Calculated properties

formula  space group  case  functional  remark  result
calcium magnesium nitride Ca2MgN2  C2/m  -0.5% equibiaxial strain in (001)  hybrid DFT (HSE06)  -  longest Ca bond length in the first coordination shell 3.036 Å; strain perpendicular to the (001) plane 0.368 %
Sr3Ca3GeO8  C2/m  -3% equibiaxial strain in (001)  DFT (r2SCAN)  -  longest Ca bond length in the first coordination shell 2.520 Å; strain perpendicular to the (001) plane 1.788 %
calcium metagermanate perovskite  Pnma  -0.75% equibiaxial strain in (100)  DFT (r2SCAN)  -  longest Ca bond length in the first coordination shell 2.583 Å; strain perpendicular to the (100) plane 0.538 %
SrCaSb4  P-1  +0.5% biaxial strain in the (001) plane  DFT (r2SCAN)  doubtful: two programs disagree under PBEsol  longest Ca bond length in the first coordination shell 4.199 Å
calcium magnesium oxide (CaMgO2)  Pmmn  +1.6% equibiaxial strain in (001)  DFT (r2SCAN)  -  longest Ca bond length in the first coordination shell 2.393 Å; strain perpendicular to the (001) plane -0.748 %
Li2CaMgBr4Cl2  P1  -1% uniaxial strain parallel to [010]  DFT (r2SCAN)  -  longest Ca bond length in the first coordination shell 2.930 Å; avg. transverse strain εT 0.301 %
dicalcium cuprate (Ca2CuO3)  Immm  -  DFT (r2SCAN)  -  longest Ca bond length in the first coordination shell 2.497 Å
Ca3MgO4  Cmmm  +1.6% uniaxial strain along [001]  DFT (r2SCAN)  -  longest Ca bond length in the first coordination shell 2.408 Å; avg. transverse strain εT -0.362 %
calcium niobium oxide Ca5NbO6  C2/m  -1.2% uniaxial strain parallel to [100]  DFT (PBEsol)  -  longest Ca bond length in the first coordination shell 2.437 Å; avg. transverse strain εT 0.315 %
CaZn4Se4Te  Imm2  -  DFT (r2SCAN)  -  longest Ca bond length in the first coordination shell 2.800 Å
SrCaN4  C2  +2% uniaxial strain along [010]  DFT (r2SCAN)  -  longest Ca bond length in the first coordination shell 2.826 Å; avg. transverse strain εT -0.702 %